DFT results

compound	space group	case	theory	remark	result
FeCo2Ni2Pt	No. 38	Amm2 ordered phase, 71% dissimilar pairs	DFT-PBEsol	-	density of electronic states g(E) within roughly 0.4 eV on either side of the Fermi level 1.044 states/eV per atom; near-EF spin polarization -51.59 %; maximum local spin moment 2.703 μB; energy relative to the Cm ordering 7.365 meV per atom
Co9AuSn2	No. 164	-	DFT (LDA)	-	density of electronic states g(E) within roughly 0.4 eV on either side of the Fermi level 1.491 states/eV per atom; near-EF spin polarization -67.65 %; maximum local spin moment 1.673 μB
Sn2GeTeSe3	P1	-	DFT (LDA)	-	density of electronic states g(E) within roughly 0.4 eV on either side of the Fermi level 0.370 states/eV per atom
La4Sc4Ge4CN	No. 65	+0.8% uniaxial deformation along [100]	DFT-r2SCAN	-	density of electronic states g(E) within roughly 0.4 eV on either side of the Fermi level 0.490 states/eV per atom; elastic strain energy 0.773 meV per atom; uniaxial stress σ (positive in tension) 1.425 GPa
La3Pd2O7	No. 139	-	r²SCAN-L	-	density of electronic states g(E) within roughly 0.4 eV on either side of the Fermi level 0.180 states/eV per atom
Ti3Si3CN5	No. 156	-	TASK	-	density of electronic states g(E) within roughly 0.4 eV on either side of the Fermi level 0.239 states/eV per atom
HfZrTi2Si8	No. 6	-0.8% (100) biaxial strain	optB88-vdW	-	density of electronic states g(E) within roughly 0.4 eV on either side of the Fermi level 0.291 states/eV per atom
MgMn2O4	No. 160	-	DFT-PBEsol	not the ground state	density of electronic states g(E) within roughly 0.4 eV on either side of the Fermi level 0.398 states/eV per atom; near-EF spin polarization -71.06 %; maximum local spin moment 4.095 μB
CaMg2Hf9C3	No. 164	-	DFT (LDA)	-	density of electronic states g(E) within roughly 0.4 eV on either side of the Fermi level 0.698 states/eV per atom
Au3Ag4Ni2In3	No. 156	-	r²SCAN+rVV10	-	density of electronic states g(E) within roughly 0.4 eV on either side of the Fermi level 0.472 states/eV per atom
Si5Ge6C	No. 6	-	rMS-RPBEl	-	density of electronic states g(E) within roughly 0.4 eV on either side of the Fermi level 0.058 states/eV per atom
SnCd5S2Se4	No. 12	-	DFT-PBEsol	-	density of electronic states g(E) within roughly 0.4 eV on either side of the Fermi level 0.100 states/eV per atom
TiSn3S7Te	P3m1	+2.4% uniaxial strain along [11-20], other dimensions held	DFT-HSE06	doubtful: the average over energy may be far from the value at the Fermi level itself, and can even change the other way	density of electronic states g(E) within roughly 0.4 eV on either side of the Fermi level 0.179 states/eV per atom
HfScIr2	No. 131	+3.6% uniaxial deformation along [100]	DFT-PBEsol	doubtful: the cells may differ in a second way, such as a distortion that only some of them made, so their differences needn't come from the stated change	density of electronic states g(E) within roughly 0.4 eV on either side of the Fermi level 0.557 states/eV per atom
Ag2Sn2SiGeSe8	No. 5	-1% (010) biaxial strain	DFT-PBEsol	-	density of electronic states g(E) within roughly 0.4 eV on either side of the Fermi level 0.357 states/eV per atom; elastic strain energy 0.224 meV per atom; average in-plane stress (tensile positive) -0.137 GPa
Mn2Co2PdPt5Ni6	No. 42	-	DFT-r2SCAN	-	density of electronic states g(E) within roughly 0.4 eV on either side of the Fermi level 0.711 states/eV per atom; near-EF spin polarization -49.81 %; maximum local spin moment 3.962 μB
WRu6Si5	No. 65	-	DFT-HSE06	-	density of electronic states g(E) within roughly 0.4 eV on either side of the Fermi level 0.453 states/eV per atom
W2CoPt9	P4/mmm	-	HISS	-	density of electronic states g(E) within roughly 0.4 eV on either side of the Fermi level 0.382 states/eV per atom; near-EF spin polarization -54.57 %; maximum local spin moment 2.106 μB
CrTa4NbC6	No. 10	-	PBEsol+SOC	-	density of electronic states g(E) within roughly 0.4 eV on either side of the Fermi level 0.378 states/eV per atom; maximum local spin moment 1.940 μB; largest magnitude of the atomic orbital moment μL 0.010 μB
WTiCrC3	P-6m2	P-6m2 order with 0% unlike pairs	DFT-PBEsol	-	density of electronic states g(E) within roughly 0.4 eV on either side of the Fermi level 0.478 states/eV per atom; near-EF spin polarization 5.13 %; maximum local spin moment 0.076 μB; energy relative to the P3m1 ordering 4.850 meV per atom
FeAu2In	Pmmm	+3% uniaxial strain along [100]	DFT-r2SCAN	-	density of electronic states g(E) within roughly 0.4 eV on either side of the Fermi level 0.523 states/eV per atom; maximum local spin moment 3.105 μB; elastic strain energy 2.698 meV per atom; uniaxial stress σ (positive in tension) 2.053 GPa
Ga5Sb3N7As	No. 156	keeping the Ga5Al3N7As lattice	DFT-r2SCAN	-	density of electronic states g(E) within roughly 0.4 eV on either side of the Fermi level 0.147 states/eV per atom
TaWMo2S8	No. 8	-2.4% (100) biaxial strain	rev-vdW-DF2	-	density of electronic states g(E) within roughly 0.4 eV on either side of the Fermi level 0.303 states/eV per atom; elastic strain energy 18.81 meV per atom; average in-plane stress (tensile positive) -7.027 GPa
YZr4O10	No. 87	sheared by +4.5% between the [110] and [001] axes	DFT-r2SCAN	-	density of electronic states g(E) within roughly 0.4 eV on either side of the Fermi level 0.517 states/eV per atom; elastic strain energy 4.856 meV per atom; shear stress component 3.029 GPa